Task: estimate the r2SCAN+rVV10 result for C24H36F3NO2 in P1, no. 1.
Answer: bulk elastic modulus 11 GPa

Q: What does r2SCAN give for RbGaH2 in Pnma, no. 62?
A: The bulk elastic modulus is 18 GPa.